SrPd4Ga2 [P42/mnm]; DFT-r2SCAN; mean imaginary part of the interband dielectric function from 800 to 2500 nm: 33
Hf6AuGa [Pm-3]; DFT-r2SCAN; volume-normalized absorption cross section of a small nanosphere in water (400–700 nm): 16 μm²/μm³; volume-normalized absorption cross section of a small nanosphere in water (700–1350 nm): 3.5 μm²/μm³